Simulation summary

We ran r2SCAN meta-GGA on a neutral Ti_{Mo} center (site 1 of 3) in Zr₂TiMo₃N₆ (P312, #149) (36-atom supercell, referenced to the pure elements) and found that its defect formation energy is -2.52 eV.
When a neutral v_{Cu} center in MgCu₂SbS₄ (I4̄2m, #121) (32-atom supercell, referenced to the pure elements) is calculated with HSE06 hybrid DFT (remark: doubtful: it includes the strain energy of another functional's geometry), the defect formation energy is 0.56 eV.
When a neutral Po interstitial in Pb2Bi2S3Po2 (P-3m1) (36-atom cell, from the pure elements) is calculated with HSE06 hybrid DFT (remark: doubtful: it includes the strain energy of another functional's geometry), the defect formation energy is 1.78 eV.
When a neutral Ir vacancy (next to 7 Hf and 4 Ir) in Hf6Ir5Rh (P-1) (24-atom cell, from the pure elements) is calculated with DFT (PBEsol), the defect formation energy is 2.38 eV.
When a neutral Cdᵢ center in Cd₅ZnSTe₅ (Pmm2, #25) (24-atom supercell, referenced to the pure elements) is calculated with DFT-LDA (remark: doubtful: it includes the strain energy of another functional's geometry), the defect formation energy is 1.45 eV.
When a neutral Cu_{Al} center (next to 11 Al, 2 Cu and 2 Ru) in RuIrCu₂Al₈ (C222, #21) (36-atom supercell, referenced to the pure elements) is calculated with r2SCAN+SOC (remark: doubtful: it includes the strain energy of another functional's geometry), the defect formation energy is 1.01 eV.
We ran HSE06 hybrid DFT on a neutral Nb-on-W antisite (next to 4 V and 4 W) in NbVW2 (F-43m) (32-atom cell, from the pure elements) (remark: doubtful: it includes the strain energy of another functional's geometry) and found that its defect formation energy is 0.33 eV.
When a neutral Hᵢ center in Cs₂PaF₇ (C2/c, #15) (40-atom supercell, referenced to the pure elements) is calculated with vdW-DF2 (remark: doubtful: it includes the strain energy of another functional's geometry), the defect formation energy is 2.82 eV.